First-principles data

[r²SCAN] ScHf2Ni2 intermetallic (P4/mbm, No. 127): nearest neighbours (Ni–Ni) = 2.60 Å, nearest neighbours (Hf–Ni) = 2.68 Å, nearest neighbours (Sc–Ni) = 2.89 Å
[r²SCAN] francium zinc fluoride FrZn2F6 (P-31m, No. 162): nearest neighbours (Zn–F) = 1.98 Å, nearest neighbours (Fr–F) = 3.06 Å
[r²SCAN] Ru2Al intermetallic (Cmcm, No. 63): nearest neighbours (Ru–Al) = 2.56 Å
[r²SCAN] ZnGa5Al2 (P-1): nearest neighbours (Ga–Al) = 2.80 Å, nearest neighbours (Ga–Ga) = 2.80 Å, nearest neighbours (Zn–Ga) = 2.80 Å